According to HSE06+D3(BJ)-ATM, a neutral Al interstitial in GaAlN2 in Cm (36-atom cell) has a net spin moment of the cell of 1 μB and a largest spin moment on one atom of 0.055 μB.
According to LDA, the Au_Zn defect (3-fold site) in Zn₂SnGeO₆ in R3 (1-in-8 replacement) has a net spin moment of the cell of 1 μB and a largest spin moment on one atom of 0.491 μB.
According to PW91, the Bi_Hf defect (8-fold site) in Hf₃TiO₈ in Fmm2 (1-in-6 replacement) (remark: doubtful: the moment doesn't fit the electron count, so bands are partly filled on this k-mesh) has a net spin moment of the cell of 0.665 μB and a largest spin moment on one atom of 0.091 μB.
At the GGA-PBEsol level, the Bi_Ti defect (site 1 of 3) in HfTi₃O₈ in Cm (1-in-9 replacement) shows a net spin moment of the cell of 1 μB and a largest spin moment on one atom of 0.103 μB.
According to r²SCAN, the V_Cd⁰ defect in MgCdZn₂S₄ in P3m1 (+1.5% biaxial strain in the (0001) plane, 32-atom supercell) (remark: doubtful: the moment doesn't fit the electron count, so bands are partly filled on this k-mesh) has a net spin moment of the cell of 1.555 μB and a largest spin moment on one atom of 0.203 μB.
At the rVV10 level, the Y_Zr defect (site 2 of 2) in HfZr₃O₈ in Amm2 (1-in-6 replacement) shows a net spin moment of the cell of 0.958 μB and a largest spin moment on one atom of 0.088 μB.
According to PBEsol+U, the F_O defect (site 1 of 10) in Ta₃VO₁₀ in Pm (doped with 5% fluorine) has a net spin moment of the cell of 1 μB and a largest spin moment on one atom of 0.553 μB.
At the HSE06 level, the V_Te⁰ defect in PbSnSTe in R3m (28-atom supercell) (remark: doubtful) shows a net spin moment of the cell of 0.000 μB.
At the PBE+U level, the Cr_Zn defect in ZnHfF₆ in Fm3̄m (1-in-4 replacement) shows a net spin moment of the cell of 4 μB and a largest spin moment on one atom of 3.761 μB.
According to GGA-PBEsol, a neutral Sn vacancy in SnSi3C4 in P-43m (64-atom cell) has a net spin moment of the cell of 2 μB and a largest spin moment on one atom of 0.222 μB.
According to r²SCAN, the Co_Ru defect in marcasite RuP₂ (doped with 25% cobalt) has a net spin moment of the cell of 1 μB and a largest spin moment on one atom of 0.745 μB.
At the GGA-PBE level, the V_Zn⁰ defect (site 3 of 4) in 8H-ZnS in P6₃mc (48-atom supercell) (remark: doubtful: the moment doesn't fit the electron count, so bands are partly filled on this k-mesh) shows a net spin moment of the cell of 0.860 μB and a largest spin moment on one atom of 0.167 μB.
According to r²SCAN, N substituting for O in α-AgGaO2 in R-3m (1 in 14) (remark: doubtful: the moment doesn't fit the electron count, so bands are partly filled on this k-mesh) has a net spin moment of the cell of 0.778 μB and a largest spin moment on one atom of 0.128 μB.
At the GGA-PBE level, the Ba_La defect in LaYO₃ in P3̄m1 (1-in-6 replacement) shows a net spin moment of the cell of 1 μB and a largest spin moment on one atom of 0.097 μB.
According to GGA-PBEsol, the Si_B defect (next to 5 B and 1 C) in rhombohedral B₄C in R3̄m (doped with 2.08% silicon) (remark: doubtful: the moment doesn't fit the electron count, so bands are partly filled on this k-mesh) has a net spin moment of the cell of 0.849 μB and a largest spin moment on one atom of 0.122 μB.
At the GGA-PBE level, the N_O defect in Li₈HfO₆ in R3̄ (doped with 16.7% nitrogen) shows a net spin moment of the cell of 1 μB and a largest spin moment on one atom of 0.260 μB.